PBEsol gives Ti4N3SO (space group Cm, no. 8) (+1.6% (001) biaxial strain, out-of-plane dimension fixed) a DOS within ~0.2 eV of EF of 0.417 states/eV per atom, an energy relative to the unstrained structure of 7.342 meV per atom and a mean in-plane stress (negative in compression) of 6.398 GPa.